According to DFT-r2SCAN, AgGaOS in I2_12_12_1 has a hole effective mass (harmonic mean over directions) of 0.614 m₀ and a mixing enthalpy with respect to I-42d AgGaS2 and I-42d AgGaO2 of 16.43 meV atom⁻¹.
According to DFT-r2SCAN, ordered Ba0.75Sr0.25LaNSe in P1 has a hole effective mass (harmonic mean over directions) of 1.614 m₀ and a mixing enthalpy with respect to Pca21 BaLaNSe and Pca21 SrLaNSe of 8.191 meV atom⁻¹.
According to GAM, PtS6Sn2 in C2/m (remark: doubtful) has a hole effective mass (harmonic mean over directions) of 1.333 m₀.
According to DFT (LDA), Al2InP2Sb in I-4m2 has a hole effective mass (harmonic mean over directions) of 0.194 m₀.
At the r2SCAN+D3(BJ)-ATM level, AsGaIn5NP4 in R3 shows a hole effective mass (harmonic mean over directions) of 0.160 m₀ and a mixing enthalpy with respect to R3 In6NP4As and R3 Ga6NP4As of -16.69 meV atom⁻¹.
According to mBEEF, ordered Hg0.2Zn0.8S0.8Se0.2 in Imm2 has a hole effective mass (harmonic mean over directions) of 0.418 m₀.
At the DFT-HSE06 level, LaLiO2 in P4/nmm shows a hole effective mass (harmonic mean over directions) of 1.675 m₀.
At the DFT (LDA) level, an isolated sheet of Hf3S5Te in P31m (2L) shows a hole effective mass (harmonic mean over directions) of 0.220 m₀.
According to DFT-r2SCAN, Ca4MgS2Te3 in Imm2 has a hole effective mass (harmonic mean over directions) of 0.570 m₀.
According to rVV10, Hf2S8SnTi in C2/m has a hole effective mass (harmonic mean over directions) of 0.653 m₀, a Voigt–Reuss–Hill shear modulus of 21.81 GPa, an aggregate Young's modulus Y (VRH) of 54.89 GPa and a Poisson's ratio ν_H in the Hill approximation of 0.258.
According to DFT-PBEsol, Ba2F6Mg in P-3m1 has a hole effective mass (harmonic mean over directions) of 1.589 m₀, a Voigt–Reuss–Hill shear modulus of 36.98 GPa, an aggregate Young's modulus Y (VRH) of 95.75 GPa, a stiffness matrix element C11 of 126.6 GPa and a stiffness matrix element C12 of 45.62 GPa.
At the DFT-PBEsol level, AgF5HSb in I4mm shows a hole effective mass (harmonic mean over directions) of 1.319 m₀.
According to DFT-PBEsol, CdZn3STe3 in Amm2 has a hole effective mass (harmonic mean over directions) of 0.194 m₀, a Voigt–Reuss–Hill shear modulus of 22.10 GPa, an aggregate Young's modulus Y (VRH) of 58.19 GPa, a highest phonon frequency at q = 0 for the cell used in the calculation of 272.3 cm⁻¹, a Poisson's ratio ν_H in the Hill approximation of 0.316 and a polycrystalline longitudinal sound velocity of 3.851 km s⁻¹.
At the DFT-PBEsol level, AgAu3C4N4S4 in P1 shows a hole effective mass (harmonic mean over directions) of 0.867 m₀ and a mixing enthalpy with respect to C2/c AgCNS and C2/c AuCNS of 1.011 meV atom⁻¹.
According to TM, Al2MgS4 in I-42m has a hole effective mass (harmonic mean over directions) of 1.152 m₀.
According to EV93, KO3Ta in Amm2 (remark: doubtful) has a hole effective mass (harmonic mean over directions) of 1.576 m₀.